Formula; Space group; Case; Functional; Remark; Result; observed
TiCo; P4/mmm; in the unit cell of TiIr; PBEsol; -; calculated energy band gap 0.00 eV; unstrained TiCo (Pm-3m): band gap = 0 eV (a metal, no gap)
σ-Ta2Al; -; -1.2% biaxial strain parallel to (001); PBEsol; -; "density of states N(E) averaged over approximately EF ± 0.4 eV 0.615 states/eV per atom; strain energy 5.895 meV atom⁻¹; average in-plane stress (tensile positive) -4.785 GPa"; -
MnRuSi4; P4/mmm; -; RPA@PBEsol; doubtful: it includes the strain energy of another functional's geometry; formation energy -0.30 eV atom⁻¹; -
Cu2GaAlS2Se2; C2; -; SCAN; -; hole effective mass mh* harmonically averaged over directions 0.498 m₀; -
C6H14S5; C2; at 3 GPa; LDA; -; hole effective mass mh* harmonically averaged over directions 1.389 m₀; -
In6AlSb6As; R3m; at 2 GPa; MS0; -; density of states N(E) averaged over approximately EF ± 0.4 eV 0.052 states/eV per atom; -
Cd3Mg3S2Se4; P3m1; uniaxially strained by -2% along [11-20]; LDA; -; calculated energy band gap 1.13 eV; -
IrMn8; I4/mmm; -; HSE06; "not the ground state; doubtful"; volume per atom 10.8 Å^3/atom; -